When LaYSeS (11-20) (R3m) (12.1 Å slab) is calculated with DFT (LDA), the calculated band gap is 0.00 eV.